First-principles data

a C dangling bond (backed by three Si) with added F near the interface of SiO2 on the polar faces of 4H-SiC (model 2), 0.9 Å into the 4H-SiC from interface 2, the C face, (000-1), of 4H-SiC against SiO2 / HSE (remark: one site in one model; shallow levels aren't counted; a lower structure may be missing) / equilibrium defect charge for any Fermi-level position in the band gap of 4H-SiC 0.00 e